Relaxed structures from a DFT study of Fe on Ga's site near the interface of amorphous Al2O3 on amorphous InGa3Zn2O8

They can include metastable forms and reference structures, such as a clean host or a free molecule. Learned potentials proposed many of the starting structures, and made any amorphous part.

A periodic cell (Al52FeGa29In10O158Zn20, charge -1, net moment 2 μB), relaxed in r2SCAN:
270
Lattice="11 0 0 0 11 0 0 0 25.3497" pbc="T T T"
Ga 8.36 3.904 0.22
O 7.862 9.376 0.211
O 0.282 9.899 0.266
In 2.502 3.898 0.435
Zn 7.573 0.339 0.719
Zn 3.604 0.672 0.687
O 5.598 7.183 0.715
Ga 9.579 9.089 0.917
Ga 5.532 5.229 0.963
Ga 3.427 7.337 1.007
O 8.939 5.463 1.143
O 5.774 3.192 1.2
O 3.673 5.464 1.154
O 1.505 7.723 1.193
In 10.976 6.183 1.254
O 8.974 2.816 1.594
O 2.984 2.283 1.672
Zn 10.918 2.855 1.694
O 3.289 10.083 1.711
O 0.351 0.973 1.756
Zn 1.431 9.712 1.897
O 8.976 10.556 2.117
O 6.261 0.353 2.17
O 0.79 4.45 2.308
O 9.85 7.796 2.313
Ga 6.023 2.097 2.617
O 5.993 5.506 2.799
Zn 8.286 6.402 2.754
O 3.918 7.807 2.784
O 7.239 7.999 3.082
Ga 10.271 0.372 3.163
Zn 8.705 3.664 3.272
Ga 5.609 7.282 3.345
Ga 3.837 9.847 3.441
Ga 2.81 2.008 3.456
In 7.274 10.014 3.465
O 0.368 9.826 3.592
O 0.931 6.709 3.842
O 4.633 2.537 3.864
O 7.271 2.463 3.925
Zn 4.756 4.576 3.908
Ga 10.694 8.066 3.949
O 2.849 0.332 4.11
Ga 1.254 4.801 4.07
O 9.995 1.883 4.25
O 8.72 5.244 4.284
Zn 2.769 7.131 4.331
O 5.405 9.755 4.388
O 1.741 2.944 4.574
O 3.09 5.213 4.678
O 8.671 10.694 4.896
O 2.94 8.907 5.035
Zn 1.59 10.344 5.127
Ga 8.298 1.533 5.196
O 5.155 7.214 5.172
Ga 5.466 2.454 5.57
O 5.889 4.263 5.615
O 10.009 7.993 5.618
O 0.504 4.702 5.813
Zn 10.703 2.899 5.853
Ga 4.609 8.848 5.975
O 6.637 1.138 6.088
In 7.812 4.994 6.189
Zn 4.804 5.848 6.423
O 8.741 2.876 6.483
In 2.427 3.879 6.543
Zn 10.735 6.335 6.578
O 4.029 2.439 6.744
In 9.117 9.58 6.678
O 0.542 10.295 6.688
O 4.519 10.446 6.99
O 7.074 9.168 7.185
O 0.948 2.458 7.426
O 1.339 7.055 7.436
Ga 6.3 10.818 7.377
O 9.185 5.739 7.485
Zn 1.513 0.59 7.748
O 6.317 6.001 7.66
O 3.643 5.099 7.773
O 4.208 8.042 7.792
Ga 0.846 8.742 7.765
O 8.85 0.263 8.063
Ga 4.433 1.926 8.459
In 8.029 2.231 8.465
O 10.101 8.826 8.454
O 6.119 1.17 8.695
Zn 2.869 6.715 8.69
Ga 3.85 9.787 8.675
In 6.184 7.83 8.76
O 3.139 0.74 8.906
O 2.017 9.531 8.898
Ga 5.457 4.837 8.967
O 7.127 3.997 9.14
Ga 0.368 2.744 9.196
Zn 8.77 5.127 9.241
O 9.647 3.227 9.522
O 5.479 9.702 9.624
O 0.253 0.891 9.713
O 4.51 3.294 9.682
O 1.625 3.962 9.801
Ga 9.597 10.942 9.761
Ga 9.496 7.925 9.93
O 4.908 6.309 10.011
O 7.767 7.348 9.992
Zn 1.888 0.04 10.366
O 10.023 6.233 10.405
Zn 6.309 0.218 10.557
O 8.206 0.986 10.566
O 2.076 6.947 10.578
Ga 3.08 3.358 10.822
O 9.876 9.5 10.963
In 0.747 5.413 11.138
O 2.988 9.818 11.322
O 2.475 1.766 11.546
In 9.141 2.573 11.644
Zn 7.911 6.29 11.709
Ga 4.521 6.323 11.808
Ga 2.218 8.281 11.867
O 0.011 3.509 11.979
O 5.365 0.942 12.111
O 3.537 4.674 12.056
O 8.257 4.441 12.171
Zn 3.663 0.179 12.518
O 6.164 6.673 12.584
O 10.303 1.089 12.837
Ga 1.081 1.58 12.801
O 8.478 7.934 12.819
Ga 9.879 9.151 12.815
O 3.547 7.478 12.939
O 0.659 8.341 12.99
O 0.618 5.648 13.268
Ga 6.206 1.853 13.424
O 1.962 0.087 13.512
Fe 6.736 8.194 13.507
O 8.046 2.104 13.656
O 5.999 3.661 13.68
Al 0.073 4.054 13.688
Zn 4.112 4.112 13.773
Al 7.842 4.083 13.847
O 6.734 9.936 13.897
O 1.31 2.862 14.08
Al 0.713 7.064 14.255
O 9.742 10.033 14.425
Ga 9.475 0.951 14.596
O 9.572 4.023 14.609
O 7.531 5.593 14.82
Al 3.767 7.509 14.779
O 4.22 5.703 15.007
O 5.565 1.343 15.141
O 5.728 7.645 15.061
O 3.381 9.305 15.083
Al 2.022 10.484 15.14
O 2.114 6.8 15.239
O 10.339 7.292 15.302
Al 6.55 10.844 15.371
O 3.328 3.425 15.513
Al 5.895 5.799 15.6
Al 8.788 6.51 15.756
O 10.585 1.908 15.91
Al 1.496 2.519 15.85
Al 2.586 5.143 15.881
Al 9.974 9.01 15.924
O 8.14 0.365 15.958
O 2.334 0.961 16.045
O 0.702 9.667 16.049
O 0.897 4.292 16.123
O 8.31 8.229 16.131
Al 4.838 2.695 16.171
Al 9.897 3.582 16.4
O 5.861 4.132 16.476
O 5.768 9.816 16.534
Al 6.618 8.227 16.731
Al 4.101 9.366 16.721
O 9.06 5.194 16.943
O 8.171 2.883 16.951
O 4.13 7.663 17.03
O 6.741 6.392 17.154
Al 7.385 4.43 17.351
Al 8.076 1.232 17.505
O 2.724 5.329 17.624
O 2.959 10.203 17.649
O 4.402 1.947 17.667
O 1.646 2.542 17.811
Al 1.203 9.631 17.783
Al 2.773 1.028 17.926
O 10.289 9.128 18.138
O 10.401 3.471 18.222
Al 1.268 4.362 18.232
Al 2.968 6.998 18.165
O 1.497 7.965 18.231
O 6.636 0.628 18.332
O 9.462 0.834 18.522
O 6.929 8.55 18.462
O 0.989 0.214 18.605
Al 0.03 1.818 18.565
O 0.209 5.754 18.569
Al 7.338 6.851 18.927
Al 9.562 5.072 18.953
Al 10.845 7.45 18.957
O 7.593 4.797 19.073
O 9.082 6.88 19.091
Al 5.232 1.564 19.217
Al 6.473 10.073 19.384
Al 9.554 10.256 19.365
O 3.499 0.939 19.676
O 4.824 9.363 19.67
O 3.55 6.829 19.801
O 1.952 4.269 20.036
O 6.059 2.923 20.125
O 6.048 6.454 20.084
O 8.053 10.076 20.234
O 0.561 1.898 20.279
Al 1.077 0.154 20.497
Al 6.231 4.713 20.517
O 5.82 0.475 20.626
O 2.194 9.745 20.593
O 9.873 4.711 20.676
O 0.283 7.501 20.678
Al 5 7.84 20.656
Al 3.87 10.475 20.687
Al 3.018 5.496 20.801
O 10.53 10.331 20.797
Al 1.4 3.063 21.227
O 4.45 4.605 21.37
Al 6.659 1.834 21.484
Al 0.137 5.833 21.539
Al 1.825 8.152 21.539
O 6.348 8.576 21.634
O 1.897 6.253 21.931
O 3.683 8.224 21.9
Al 7.7 9.573 21.903
O 8.338 2.351 21.972
O 7.269 4.889 22.025
Al 8.956 4.224 22.144
O 2.77 2.461 22.244
O 1.109 0.392 22.294
O 0.507 3.997 22.395
O 4.01 10.946 22.487
Al 10.719 10.177 22.61
Al 4.208 3.411 22.661
O 9.187 9.058 22.73
O 5.704 2.479 22.84
O 9.862 6.041 22.765
O 7.194 0.102 22.859
O 0.906 8.821 23.041
Al 2.577 0.841 23.053
Al 6.648 5.77 23.444
O 5.072 6.385 23.413
Al 8.527 1.364 23.464
Al 4.288 7.908 23.496
Al 5.465 10.806 23.535
Al 9.32 7.473 23.557
O 10.027 0.483 23.879
O 9.322 3.772 23.934
O 7.649 7.111 24.049
Al 0.088 3.976 24.071
O 5.452 9.146 24.157
O 4.092 3.499 24.421
O 2.956 8.01 24.642
O 2.161 0.57 24.707
Al 5.753 2.611 24.766
O 6.686 4.578 24.82
Al 1.129 8.383 24.786
O 5.167 0.88 24.897
O 7.579 1.926 24.862
O 0.964 5.178 24.996
O 10.339 7.702 24.991
O 0.555 2.602 25.082
Al 6.649 8.199 25.077
Al 0.448 0.757 25.234

A periodic cell (Al52FeGa29In10O158Zn20, net moment 3 μB), relaxed in r2SCAN:
270
Lattice="11 0 0 0 11 0 0 0 25.3497" pbc="T T T"
Ga 8.357 3.9 0.232
O 7.858 9.374 0.227
O 0.274 9.902 0.282
In 2.507 3.898 0.436
Zn 7.555 0.328 0.717
Zn 3.6 0.671 0.683
O 5.608 7.193 0.75
Ga 9.577 9.086 0.925
Ga 5.534 5.233 0.965
Ga 3.423 7.337 1.011
O 5.782 3.189 1.212
O 3.675 5.465 1.163
O 8.938 5.456 1.167
In 10.971 6.185 1.249
O 1.502 7.723 1.199
O 8.968 2.814 1.616
O 2.983 2.285 1.677
Zn 10.914 2.863 1.695
O 3.284 10.095 1.726
O 0.35 0.982 1.763
Zn 1.432 9.704 1.9
O 8.971 10.549 2.138
O 6.262 0.347 2.184
O 0.777 4.457 2.323
O 9.851 7.791 2.322
Ga 6.025 2.091 2.624
O 5.992 5.502 2.808
Zn 8.288 6.397 2.774
O 3.909 7.811 2.79
O 7.245 7.988 3.126
Ga 10.276 0.373 3.159
Zn 8.68 3.669 3.279
Ga 5.604 7.281 3.335
Ga 2.809 2.005 3.457
Ga 3.834 9.85 3.452
In 7.272 10.006 3.474
O 0.366 9.826 3.596
O 7.264 2.448 3.95
O 4.633 2.535 3.869
Zn 4.755 4.571 3.908
O 0.935 6.71 3.87
Ga 10.696 8.066 3.953
O 2.848 0.336 4.127
Ga 1.251 4.804 4.077
O 9.996 1.854 4.279
O 8.71 5.231 4.311
Zn 2.776 7.13 4.343
O 5.402 9.758 4.398
O 1.741 2.94 4.578
O 3.091 5.203 4.686
O 8.646 10.677 4.929
O 2.932 8.912 5.046
Zn 1.583 10.347 5.128
Ga 8.299 1.517 5.215
O 5.131 7.215 5.168
Ga 5.479 2.447 5.567
O 5.89 4.259 5.625
O 10.006 7.989 5.621
O 0.508 4.69 5.824
Zn 10.703 2.894 5.857
Ga 4.602 8.848 5.98
O 6.64 1.14 6.12
In 7.801 4.979 6.216
Zn 4.79 5.849 6.419
O 8.751 2.855 6.504
In 2.433 3.863 6.532
Zn 10.731 6.327 6.577
O 4.039 2.438 6.741
In 9.112 9.566 6.691
O 0.521 10.293 6.68
O 4.519 10.44 6.997
O 7.074 9.164 7.2
O 0.957 2.445 7.432
O 1.348 7.05 7.412
Ga 6.294 10.808 7.396
O 9.188 5.721 7.489
O 6.302 6.006 7.655
Ga 0.843 8.729 7.744
Zn 1.498 0.565 7.764
O 3.63 5.091 7.765
O 4.198 8.039 7.807
O 8.854 0.247 8.087
O 10.103 8.783 8.433
Ga 4.436 1.923 8.455
In 8.036 2.217 8.487
O 6.12 1.17 8.707
Zn 2.853 6.699 8.697
Ga 3.845 9.784 8.683
In 6.174 7.825 8.769
O 3.143 0.738 8.897
O 2.001 9.554 8.864
Ga 5.449 4.834 8.959
O 7.125 3.995 9.084
Ga 0.372 2.741 9.196
Zn 8.769 5.127 9.254
O 9.656 3.226 9.536
O 5.489 9.711 9.614
O 0.255 0.889 9.708
O 4.504 3.296 9.671
O 1.612 3.957 9.818
Ga 9.593 10.961 9.79
Ga 9.496 7.916 9.924
O 4.903 6.298 10.009
O 7.769 7.332 9.976
Zn 1.899 0.043 10.363
O 10.022 6.228 10.411
Zn 6.307 0.228 10.565
O 8.208 1.016 10.569
O 2.046 6.927 10.566
Ga 3.077 3.349 10.822
O 9.865 9.5 10.944
In 0.724 5.387 11.185
O 3.002 9.793 11.28
O 2.473 1.74 11.506
In 9.174 2.593 11.68
Zn 7.913 6.298 11.715
Ga 4.522 6.31 11.811
Ga 2.212 8.267 11.845
O 5.357 0.937 12.11
O 0.022 3.519 12.068
O 8.222 4.439 12.14
O 3.545 4.658 12.051
Zn 3.667 0.145 12.511
O 6.163 6.683 12.573
O 10.301 1.039 12.796
Ga 1.073 1.552 12.764
O 8.473 7.952 12.797
Ga 9.878 9.163 12.807
O 3.541 7.476 12.921
O 0.649 8.343 12.961
O 0.662 5.655 13.282
Ga 6.209 1.847 13.423
O 1.964 0.048 13.478
Fe 6.731 8.203 13.503
O 8.052 2.092 13.634
O 6 3.655 13.675
Al 0.177 4.067 13.85
Zn 4.111 4.098 13.774
Al 7.842 4.094 13.83
O 6.731 9.943 13.891
O 1.398 2.784 14.032
Al 0.72 7.084 14.249
O 9.738 10.034 14.421
Ga 9.474 0.948 14.58
O 9.552 4.016 14.586
O 7.525 5.603 14.806
Al 3.769 7.518 14.767
O 4.212 5.707 14.988
O 5.567 1.345 15.139
O 5.727 7.65 15.052
O 3.398 9.313 15.074
Al 2.03 10.481 15.122
O 2.119 6.839 15.24
O 10.338 7.301 15.287
Al 6.548 10.845 15.372
O 3.333 3.432 15.52
Al 5.889 5.805 15.591
Al 8.788 6.515 15.741
Al 1.533 2.519 15.81
O 0.863 4.313 15.839
Al 2.561 5.158 15.842
O 10.589 1.916 15.877
Al 9.976 9.014 15.922
O 8.139 0.372 15.952
O 2.344 0.954 16.035
O 0.708 9.668 16.034
O 8.312 8.232 16.125
Al 4.844 2.701 16.169
Al 9.872 3.581 16.372
O 5.862 4.141 16.468
O 5.771 9.815 16.536
Al 6.624 8.229 16.731
Al 4.103 9.36 16.72
O 9.063 5.202 16.932
O 8.171 2.891 16.953
O 4.124 7.654 17.026
O 6.74 6.396 17.149
Al 7.383 4.444 17.346
Al 8.073 1.237 17.499
O 2.656 5.32 17.591
O 2.967 10.203 17.648
O 4.405 1.954 17.663
O 1.65 2.59 17.758
Al 1.209 9.639 17.769
Al 2.778 1.033 17.91
Al 2.951 6.988 18.15
O 10.291 9.144 18.128
O 10.429 3.493 18.186
O 1.491 7.972 18.227
O 6.637 0.637 18.332
Al 1.293 4.356 18.347
O 9.467 0.847 18.509
Al 0.033 1.826 18.531
O 6.931 8.553 18.464
O 1.004 0.238 18.577
O 0.222 5.752 18.597
Al 9.561 5.082 18.945
Al 7.34 6.854 18.925
Al 10.847 7.462 18.956
O 7.598 4.806 19.069
O 9.088 6.887 19.078
Al 5.232 1.576 19.216
Al 6.473 10.079 19.378
Al 9.551 10.268 19.357
O 3.493 0.956 19.671
O 4.823 9.37 19.668
O 3.548 6.811 19.782
O 6.058 2.932 20.132
O 1.983 4.258 20.072
O 6.052 6.459 20.086
O 0.577 1.92 20.246
O 8.052 10.087 20.232
Al 1.086 0.171 20.478
Al 6.238 4.72 20.523
O 5.811 0.484 20.627
Al 5 7.846 20.646
O 2.2 9.759 20.596
O 9.873 4.716 20.671
O 0.277 7.52 20.68
Al 3.877 10.494 20.68
Al 3.031 5.511 20.829
O 10.537 10.348 20.782
Al 1.4 3.048 21.253
O 4.461 4.62 21.398
Al 6.659 1.838 21.488
Al 0.126 5.848 21.532
Al 1.82 8.166 21.538
O 6.342 8.582 21.637
O 1.882 6.258 21.933
O 3.68 8.199 21.895
Al 7.699 9.577 21.898
O 8.34 2.355 21.98
O 7.274 4.893 22.033
Al 8.963 4.227 22.148
O 1.104 0.423 22.278
O 2.777 2.464 22.262
O 0.489 3.986 22.4
O 4.009 10.941 22.49
Al 10.72 10.192 22.597
Al 4.217 3.413 22.674
O 9.19 9.066 22.724
O 9.859 6.046 22.764
O 7.193 0.104 22.861
O 5.709 2.477 22.852
O 0.91 8.844 23.043
Al 2.575 0.836 23.053
Al 8.526 1.363 23.468
Al 6.653 5.771 23.453
O 5.077 6.39 23.459
Al 4.286 7.911 23.497
Al 5.465 10.805 23.536
Al 9.319 7.482 23.554
O 10.031 0.486 23.882
O 9.319 3.782 23.95
Al 0.085 3.975 24.079
O 7.653 7.115 24.057
O 5.449 9.147 24.164
O 4.1 3.497 24.436
O 2.954 8.016 24.648
O 2.155 0.561 24.707
Al 5.757 2.606 24.775
O 6.689 4.581 24.835
Al 1.127 8.393 24.787
O 5.172 0.874 24.907
O 7.584 1.923 24.874
O 0.967 5.175 25.004
O 10.338 7.705 24.992
O 0.556 2.604 25.093
Al 6.644 8.196 25.081
Al 0.444 0.757 25.238

A periodic cell (Al52FeGa29In10O158Zn20, net moment 5 μB), relaxed in r2SCAN:
270
Lattice="11 0 0 0 11 0 0 0 25.3497" pbc="T T T"
Ga 8.357 3.901 0.233
O 7.86 9.372 0.226
O 0.274 9.9 0.282
In 2.506 3.897 0.436
Zn 7.558 0.325 0.717
Zn 3.595 0.672 0.679
O 5.61 7.192 0.75
Ga 9.578 9.083 0.929
Ga 5.534 5.231 0.962
Ga 3.422 7.337 1.007
O 5.781 3.185 1.21
O 3.676 5.465 1.158
O 8.939 5.458 1.164
In 10.972 6.184 1.249
O 1.502 7.721 1.196
O 8.967 2.815 1.616
O 2.981 2.284 1.676
Zn 10.914 2.861 1.696
O 3.283 10.096 1.725
O 0.349 0.979 1.763
Zn 1.431 9.702 1.901
O 8.973 10.547 2.139
O 6.265 0.344 2.183
O 0.776 4.455 2.323
O 9.855 7.79 2.327
Ga 6.029 2.088 2.621
O 5.997 5.499 2.803
Zn 8.292 6.396 2.775
O 3.912 7.813 2.783
O 7.249 7.989 3.12
Ga 10.279 0.37 3.162
Zn 8.681 3.667 3.282
Ga 5.607 7.28 3.321
Ga 3.837 9.852 3.449
Ga 2.812 2.004 3.457
In 7.277 10.006 3.477
O 0.369 9.824 3.6
O 7.267 2.443 3.949
O 4.637 2.533 3.866
Zn 4.763 4.568 3.908
O 0.942 6.711 3.87
Ga 10.701 8.064 3.96
O 2.85 0.335 4.127
Ga 1.255 4.805 4.076
O 10.001 1.854 4.279
O 8.713 5.23 4.312
Zn 2.786 7.129 4.336
O 5.405 9.763 4.396
O 1.743 2.939 4.578
O 3.096 5.2 4.677
O 8.656 10.674 4.931
O 2.938 8.909 5.043
Zn 1.589 10.342 5.131
Ga 8.306 1.515 5.216
O 5.136 7.216 5.155
Ga 5.487 2.443 5.563
O 5.897 4.255 5.624
O 10.025 7.99 5.636
O 0.515 4.692 5.824
Zn 10.705 2.897 5.86
Ga 4.609 8.849 5.975
O 6.649 1.137 6.119
In 7.807 4.981 6.22
Zn 4.8 5.855 6.409
O 8.757 2.854 6.505
In 2.439 3.857 6.526
Zn 10.745 6.323 6.594
O 4.042 2.428 6.732
In 9.124 9.568 6.699
O 0.538 10.287 6.69
O 4.531 10.443 6.994
O 7.087 9.16 7.205
O 0.957 2.448 7.438
O 1.353 7.043 7.447
Ga 6.307 10.805 7.397
O 9.193 5.726 7.494
O 6.313 6.011 7.646
O 3.641 5.083 7.745
Zn 1.5 0.571 7.765
O 4.213 8.042 7.791
Ga 0.855 8.728 7.761
O 8.853 0.245 8.093
Ga 4.438 1.917 8.446
In 8.039 2.214 8.488
O 10.117 8.813 8.461
O 6.123 1.17 8.702
Zn 2.884 6.695 8.706
Ga 3.856 9.782 8.677
In 6.184 7.822 8.773
O 3.144 0.734 8.892
Ga 5.446 4.827 8.935
O 2.018 9.537 8.886
O 7.128 3.998 9.074
Ga 0.374 2.737 9.205
Zn 8.783 5.12 9.26
O 9.657 3.221 9.54
O 5.496 9.711 9.616
O 0.254 0.877 9.71
O 4.502 3.293 9.659
O 1.612 3.957 9.822
Ga 9.591 10.947 9.8
Ga 9.513 7.907 9.93
O 4.856 6.296 9.956
O 7.78 7.342 9.995
Zn 1.909 0.039 10.364
O 10.06 6.223 10.38
Zn 6.299 0.244 10.564
O 8.209 1.014 10.571
O 2.098 6.923 10.609
Ga 3.082 3.342 10.817
O 9.834 9.485 10.979
In 0.745 5.392 11.199
O 3.016 9.8 11.296
O 2.455 1.742 11.5
In 9.166 2.6 11.681
Zn 7.87 6.31 11.731
Ga 4.454 6.339 11.76
Ga 2.221 8.287 11.878
O 3.536 4.661 12.042
O 5.325 1.016 12.062
O 0.007 3.534 12.073
O 8.205 4.457 12.135
O 6.093 6.863 12.423
Zn 3.675 0.168 12.511
O 10.296 1.044 12.801
Ga 1.069 1.549 12.77
Ga 9.911 9.133 12.836
O 8.588 7.835 12.934
O 3.52 7.469 12.955
O 0.675 8.352 12.998
O 0.669 5.661 13.3
Ga 6.198 1.854 13.409
O 1.972 0.053 13.481
Fe 6.803 8.238 13.534
O 8.044 2.108 13.623
O 5.997 3.668 13.669
Zn 4.115 4.119 13.768
Al 7.833 4.097 13.826
O 6.606 10.052 13.796
Al 0.169 4.073 13.851
O 1.387 2.788 14.033
Al 0.733 7.083 14.28
O 9.728 10.029 14.436
Ga 9.461 0.945 14.576
O 9.543 4.033 14.589
O 7.509 5.62 14.784
Al 3.78 7.511 14.79
O 4.219 5.705 14.999
O 5.536 1.373 15.128
O 5.764 7.617 15.111
O 3.408 9.31 15.084
Al 2.041 10.48 15.122
O 2.128 6.837 15.271
O 10.363 7.296 15.337
Al 6.503 10.864 15.334
O 3.323 3.439 15.518
Al 5.889 5.802 15.623
Al 8.8 6.501 15.717
Al 1.524 2.519 15.809
O 8.101 0.378 15.923
O 10.576 1.916 15.873
O 0.855 4.31 15.851
Al 2.561 5.152 15.851
Al 9.98 9.01 15.948
O 2.342 0.956 16.036
O 0.719 9.668 16.028
O 8.287 8.225 16.064
Al 4.831 2.712 16.17
Al 9.864 3.579 16.373
O 5.861 4.139 16.48
O 5.775 9.817 16.521
Al 6.619 8.22 16.733
Al 4.11 9.363 16.731
O 9.054 5.199 16.927
O 8.164 2.888 16.953
O 4.121 7.658 17.043
O 6.749 6.379 17.179
Al 7.382 4.44 17.362
Al 8.057 1.229 17.48
O 2.656 5.314 17.601
O 4.398 1.962 17.666
O 2.969 10.208 17.651
O 1.641 2.584 17.759
Al 1.215 9.64 17.759
Al 2.775 1.037 17.909
O 10.268 9.137 18.091
O 10.42 3.489 18.188
Al 2.943 6.986 18.155
O 1.484 7.975 18.23
O 6.627 0.635 18.33
Al 1.288 4.35 18.346
O 9.457 0.837 18.489
Al 0.022 1.821 18.527
O 6.941 8.556 18.458
O 0.993 0.23 18.573
O 0.218 5.748 18.592
Al 7.341 6.853 18.93
Al 9.559 5.075 18.95
Al 10.844 7.455 18.951
O 7.608 4.793 19.085
O 9.088 6.885 19.081
Al 5.227 1.576 19.215
Al 9.546 10.262 19.342
Al 6.471 10.079 19.376
O 3.487 0.954 19.67
O 4.823 9.365 19.661
O 3.541 6.809 19.786
O 6.054 2.928 20.134
O 1.976 4.254 20.073
O 6.05 6.454 20.086
O 0.568 1.913 20.242
O 8.051 10.089 20.228
Al 1.084 0.164 20.471
Al 6.238 4.716 20.527
O 5.805 0.479 20.625
Al 4.997 7.842 20.644
O 2.201 9.755 20.593
O 9.876 4.714 20.674
O 0.278 7.515 20.675
Al 3.878 10.491 20.677
Al 3.027 5.505 20.831
O 10.537 10.334 20.766
Al 1.393 3.041 21.251
O 4.458 4.616 21.399
Al 6.657 1.832 21.488
Al 0.126 5.846 21.535
Al 1.82 8.162 21.535
O 6.342 8.58 21.63
O 1.881 6.256 21.936
O 3.68 8.199 21.894
Al 7.697 9.576 21.894
O 8.338 2.353 21.978
O 7.274 4.891 22.035
Al 8.963 4.224 22.149
O 1.098 0.417 22.27
O 2.773 2.458 22.259
O 0.488 3.98 22.402
O 4.006 10.938 22.488
Al 10.717 10.187 22.588
Al 4.213 3.406 22.673
O 9.188 9.064 22.719
O 9.859 6.045 22.766
O 7.19 0.103 22.857
O 5.706 2.472 22.851
Al 2.57 0.83 23.048
O 0.907 8.84 23.04
Al 8.525 1.361 23.466
Al 6.652 5.77 23.453
O 5.076 6.389 23.458
Al 4.286 7.911 23.495
Al 5.462 10.804 23.535
Al 9.318 7.481 23.553
O 10.03 0.482 23.877
O 9.317 3.779 23.95
Al 0.084 3.971 24.08
O 7.652 7.114 24.055
O 5.451 9.146 24.161
O 4.098 3.493 24.434
O 2.953 8.018 24.646
O 2.151 0.557 24.702
Al 5.756 2.602 24.774
O 6.689 4.58 24.834
Al 1.125 8.393 24.785
O 5.17 0.871 24.906
O 7.583 1.919 24.872
O 0.965 5.172 25.004
O 10.337 7.705 24.992
O 0.553 2.6 25.094
Al 6.646 8.196 25.08
Al 0.441 0.754 25.237
